Computed values

r2SCAN run on interstitial H in amorphous In-Al-Zn oxide (In:Al:Zn = 3:1:2), mean over O sites bonded to 1 In + 2 Zn (remark: a learned potential made the glass; not checked against measurements) finished: energy referenced to the average over O sites, charge +1 = -0.44 eV